DFT results

With r²SCAN, we obtain for Al$_2$MgS$_4$ [Imma] a density of 2.64 g/cm³, an energy above competing phases of 44 meV/atom and a cohesive energy of 4.31 eV/atom. With r2SCAN+rVV10, we obtain for Cu$_3$GeLi$_2$ [R-3m] a density of 5.63 g/cm³, an energy above competing phases of 63 meV/atom, a cohesive energy of 3.44 eV/atom and a states at Fermi level of 0.34 per eV per atom.